Simulation summary

At the r2SCAN+rVV10 level, a single Cu adatom on Cu(100) with 1/4 ML of adsorbed O (remark: the added element's arrangement is assumed) shows a nearest-neighbor Cu distance at the saddle point of the minimum-barrier hop of 2.30 Å, a z<sub>TS</sub> − z<sub>top</sub>(clean) for the lowest-barrier hop of 1.02 Å, a Bader charge in the transition state (TS) of the easiest hop of 0.17 e and a magnitude of the adatom's Hirshfeld spin moment at the transition state of the lowest-barrier hop of 0.00 Bohr magnetons.